DFT results

At the HSE level, Ba9Ge4O (C2/m) shows a theoretical widest gap near the Fermi level of 0.428 eV and a theoretical gap between filled and empty levels of 0.428 eV.

According to SevenNet-0 (machine-learned potential), Ir$_4$BaGe$_6$ (I-42m) (remark: doubtful: the cell is unstable against strain in DFT) has a shear modulus (Hill average) of 22.85 GPa, a Young's modulus (Hill average) of 64.58 GPa, an elastic constant C11 of 154.3 GPa, an elastic constant C12 of 97.25 GPa, an elastic constant C13 of 109.5 GPa and an elastic constant C33 of 184.7 GPa.

At the r²SCAN level, the (001) face of Co$_2$Sc$_5$ (C2/c) (film thickness 6.3 Å) shows a mean distance to the nearest neighbour of 2.403 Å, a distance between the film's outermost nuclei of 5.066 Å and a shortest distance between two atoms of 2.325 Å.

According to r²SCAN+SOC, neutral $\mathrm{v_{Ca}}$ in Co$_2$CaSiGe (I4mm) (simulation box of 25 atoms) has a density of states within about 0.4 eV of the Fermi level of 0.479 states/eV per atom.

According to GGA-PBEsol, $\mathrm{Co_{Ir}}$ (site 3 of 3) in Ir$_5$Cr$_4$V (P4/mmm) (20% Co-doped) has a density of states within about 0.4 eV of the Fermi level of 1.088 states/eV per atom.

According to r²SCAN+rVV10, the (10-10) surface of Ti3Ir2NiGa3 (P-62m) (12.3 Å film) has a work function of 4.42 eV.

At the HSE level, In$_6$Rh$_5$ (Immm) shows an energy of formation of -0.63 eV per atom.

At the HSE level, Al$_4$NbTi$_2$Ta (I4/mmm) (remark: doubtful: it includes the strain energy of another functional's geometry) shows an energy of mixing from TiNbAl2 and TaTiAl2 in the P4/mmm structure of 0.854 meV/atom.